| compound | space group | case | functional | remark | result |
|---|---|---|---|---|---|
| tetragonal Mg3Pt2Au | P4/mmm, #123 | neutral Au monovacancy (V_Au), 54 atoms/cell | GGA-PBEsol | doubtful | density of states within about 0.4 eV of the Fermi level 0.257 states/eV per atom |
| rhombohedral perovskite PrAlO3 | - | - | HISS | - | magnetic moment 0.4 μB/atom |
| tetragonal ScFeSi | P4/nmm, #129 | - | rMS-RPBEl | - | density of states within about 0.2 eV of the Fermi level 0.761 states/eV per atom |
| orthorhombic Sc4BiTe3 | Pmmm, #47 | - | r²SCAN | - | formation energy -1.2 eV/atom |
| orthorhombic Zn3S2Te | Imm2, #44 | - | Stillinger-Weber (force field) | - | shear modulus (Hill average) 35.11 GPa; Young's modulus (Hill average) 93.00 GPa; Poisson's ratio (Hill average) 0.324; longitudinal speed of sound in a polycrystal 5.357 km/s; transverse speed of sound in a polycrystal 2.732 km/s; elastic Debye temperature 321.3 K |
| Rh8Pt | - | (110)-oriented slab, ~11 Å thick ({100} of the parent cubic lattice), outermost Rh replaced by Au | optB88-vdW | - | density of states within about 0.2 eV of the Fermi level 1.178 states/eV per atom |
| cubic Nb6MoRu | Pm-3, #200 | Nb-site Ta (Ta_Nb), 1 out of 24 | DFT-LDA | - | density of states within about 0.4 eV of the Fermi level 1.007 states/eV per atom |
| cubic ScCoCuIn | F-43m, #216 | neutral Co on the In site (Co_In), 32-atom cell, μ_i = μ_i(pure element) | GGA-PBEsol | - | formation energy 0.9 eV |
| Ta16Ru2C9 | C2/m | middle pair | r²SCAN | doubtful | interaction energy of the pair (negative for attraction) -0.232 eV |
| monoclinic Mg3MoN4 | C2/m, #12 | - | HSE | - | calculated widest gap near the Fermi level 2.703 eV; calculated gap between filled and empty levels 2.703 eV |
| tetragonal Ba2GeO4(001) surface | I4/mmm, #139 | 6.5 Å thick | MS-PBEl | doubtful: it includes the strain energy of another functional's geometry | surface energy 0.2 J/m2 |
| Pd9Au2Zn | P4/mmm | Cu substituting for Pd (site 1 of 4), 1 in 18 | vdW-DF3-opt1 | - | density of states within about 0.4 eV of the Fermi level 1.013 states/eV per atom |